With hybrid DFT (HSE06), we obtain for Ag3Pt6Ir (P3m1, #156) a volume per atom of 15.6 Å³ per atom.
Calculations on CuAgTa (P4/nmm, #129) with DFT (PBEsol) yield a DOS within ~0.2 eV of EF of 0.430 states/eV per atom.
Calculations on C2Si3 (Imma, #74) (at p = 3 GPa) with PET-MAD-S 1.6 (machine-learned potential) yield a volume per atom of 11.8 Å³ per atom.
With WC, we obtain for MnK2Cl4Br2 (I4/mmm, #139) (under uniaxial strain of +1.2% in the [001] direction) a magnetization M of 0.33 μB per atom.
With PET-OMAD-S (machine-learned potential), we obtain for TaAl2C2 (Immm, #71) a lowest ω_opt(Γ) (< 0 if imaginary) of 120.9 1/cm.
Calculations on KTlCdSnS4 (I222) with PET-OMat-S (machine-learned potential) yield a formation energy per atom of -0.66 eV/atom.
With rVV10, we obtain for C7H5NO5 (P-1, #2) (+1.5% (001) biaxial strain, out-of-plane dimension fixed) a computed Eg of 2.39 eV.
With DFT (r2SCAN), we obtain for InSiO3 (P-31m, #162) (under uniaxial strain of -1% in the [1-100] direction) a computed Eg of 2.50 eV.
With WC, we obtain for Rb3KZn2Pb2 (Pm) (remark: doubtful: the gap is so narrow that the bands may be crossed or inverted) a computed Eg of 0.07 eV.
With DD-PBE0, we obtain for CO2 (Cc, #9) a computed Eg of 11.06 eV.
With hybrid DFT (HSE06), we obtain for SnIr7 (Fm-3m, #225) (remark: without LO-TO splitting) a highest Γ-point phonon frequency of 227 1/cm.
Calculations on HfWO4 (P4/nmm) with DFT (r2SCAN) yield a DOS within ~0.4 eV of EF of 0.685 states/eV per atom.